Computed values

When aqueous [Pt(NH2OH)2(H2O)2]²⁺ (square planar, singlet, ligand bound by 2 amine N, protonated at O on N ×2; ligand, in any protonation state: hydroxylamine) is calculated with B3LYP-D4/C-PCM with 12 explicit outer waters, the ⟨r(Pt–N_amine)⟩ is 2.029 Å, the mean Pt–O(aqua) distance is 2.084 Å, the total number of HBs donated to the outer solvating waters is 8 and the number of hydrogen bonds donated to the solute by outer-shell water molecules is 3.